With PBE, we obtain for GeSi₃ [R3m, #160] (at 0.5 GPa) a cell length a of 3.912 Å, a c-axis length of 19.15 Å, a density ρ of 3.079 g/cc, a mean nearest-neighbour distance of 2.379 Å, a shortest Si–neighbor distance in the first coordination shell of 2.362 Å and a d_max from Si to its first coordination shell of 2.427 Å. With PBE, we obtain for Mg₅S₂Se₂Te [I4̄m2, #119] a lowest q = 0 optical phonon frequency ν_opt (minus sign if imaginary) of 46.94 cm-1. Calculations on Zn2SSe [P3m1] (+1% biaxial strain in the (0001) plane) with HSE06 yield a calculated Eg^dir of 2.421 eV. Calculations on ZnSnO2 [P4mm] with rev-vdW-DF2 yield a cell length a of 3.888 Å, a c-axis length of 17.12 Å, a density ρ of 5.546 g/cc and a mean nearest-neighbour distance of 2.076 Å.